DFT results

| formula | space group | theory | remark | result |
|---|---|---|---|---|
| Cr1 S4 V2 | C2/m, monoclinic | r²SCAN | - | shear modulus 61.9 GPa; E 149 GPa; Poisson's ratio 0.20; density 4.08 g/cc; incompressibility K 83.5 GPa; Ranganathan–Ostoja-Starzewski anisotropy index 0.23 |
| HfZrZn2In | Amm2 | r²SCAN | - | ε2^inter(3 eV) 14; ε2^inter(5 eV) 10 |
| TaAs | I41md | r²SCAN | metallic, and in good metals electrons carry most of the heat | K/μ 1.80; longitudinal speed of sound 5.17 km s⁻¹; sound velocity vT (shear mode) 2.92 km s⁻¹; average sound velocity 3.25 km s⁻¹; T_Debye 374 K; κ_min 0.91 W m⁻¹ K⁻¹ |
| Cd2 Po1 Se1 | P-4m2, tetragonal | HSE06 | - | computed direct band gap 0.52 eV; computed fundamental gap including spin–orbit effects 0.00 eV |